Calculated properties

LDA on r2SCAN+rVV10 geometries gives a short-circuited Ru(0001)/Hf0.5Zr0.5O2(111)/Ru(0001) capacitor with a polar Pca2_1 film (6 cation planes thick, ordered alloy, hcp Ru strained to fit the film, abrupt single-domain model, polarization counted from cubic fluorite, with In in place of all the outermost cations and 1/2 O removed for each outermost cation at its top interface, polarized toward the top interface) (remark: not checked against measurements) a change in the top electron barrier on going from the stoichiometric to the off-stoichiometric interface of 0.84 eV.
r2SCAN+rVV10 gives a zero-bias junction of FE Hf0.5Zr0.5O2(001) (Pca2_1) with Ti-terminated TiN(111) on both sides (8 cation planes thick, ordered alloy, rock-salt TiN strained to fit the film, single domain, polarization counted from cubic fluorite, with Al in place of all the outermost cations and 1/2 O removed for each outermost cation at its top interface, polarized toward the top interface) (remark: not checked against measurements; an interface reacted; the reference film became distorted at an interface) a change in the top electron barrier on going from the stoichiometric to the off-stoichiometric interface of 0.17 eV.
RPBE on r2SCAN+rVV10 geometries predicts that a shorted capacitor of polar (Pca21) Hf0.5Zr0.5O2 (001) between O-ended RuO2(100) electrodes (8 cation planes thick, ordered alloy, rutile RuO2 strained to fit the film, abrupt single-domain model, polarization counted from cubic fluorite, with 1/2 O added for each outermost cation at its top interface, polarized away from the top interface) (remark: not checked against measurements; sensitive to spin; the film became distorted at an interface; sensitive to spin in the reference capacitor; the reference film became distorted at an interface) has a change in the top electron barrier on going from the stoichiometric to the off-stoichiometric interface of 0.37 eV.
TASK on r2SCAN+rVV10 geometries gives a shorted capacitor of polar (Pca21) Hf0.5Zr0.5O2 (111) between Rh(111) electrodes (6 cation planes thick, ordered alloy, fcc Rh strained to fit the film, abrupt single-domain model, polarization counted from cubic fluorite, with 1/2 F added for each outermost cation at its top interface, polarized toward the top interface) (remark: not checked against measurements; rough, as the potential in the film isn't linear; the film became distorted at an interface) a change in the top electron barrier on going from the stoichiometric to the off-stoichiometric interface of 0.39 eV.